Computed values

Task: estimate the r2SCAN meta-GGA result for a (V_N + 2H) defect near the interface of Si₃N₄ on the polar surfaces of Al₀.₂₅Ga₀.₇₅N (a-Si₃N₄, 1.2 Å from interface 1 on metal-polar Al₀.₂₅Ga₀.₇₅N(0001)) (remark: one site in one model; a metastable level in HSE06; the defect moves or rebonds away from this site; the same calculation in HSE06 missed its lab check).
Answer: energy of the +3/+2 transition level relative to the valence-band edge of Al₀.₂₅Ga₀.₇₅N 1.50 eV